compound  symmetry  case  theory  remark  result
Rb6InP3S14  C2/c  Rb vacancy, site 8f at 0.09 0.12 0.09  r2SCAN+rVV10 with HSE06 band edges  further charges may be stable  emission bandwidth at room temperature for electron capture by a center of charge 0 0.53 eV
orthorhombic BaIn<sub>2</sub>Se<sub>4</sub>  Fddd  Tm incorporated on the In sublattice, 32h site at (0.09, 0.3, 0.25)  r2SCAN+rVV10 with HSE06 band edges  4f levels left out  (−2/0) level relative to the valence band maximum 2.58 eV; (−2/0) level's depth below the conduction band minimum 0.09 eV
wurtzite aluminum nitride  -  Na incorporated on the Al sublattice  r2SCAN with HSE06 band edges  further charges may be stable  E<sub>ZPL</sub> (electron capture, initial charge -1) 3.33 eV; reorganization energy for electron capture by the q = -1 defect 0.71 eV; mean phonon energy ħω for electron capture at q = -1 80 meV; Huang–Rhys factor (lower bound) for electron capture in the -1 charge state 8.8; classical barrier for nonradiative electron capture in the -1 charge state 2.44 eV; luminescence peak if a centre of charge -1 captures an electron radiatively 2.63 eV
Ag5SbS4  Cmc21  (110) surface, ending in half a plane of Ag over half a plane of S, half a plane of S, half a plane of Ag and Ag, from the bulk band edges  DFT-r2SCAN  -  electron affinity 4.7 eV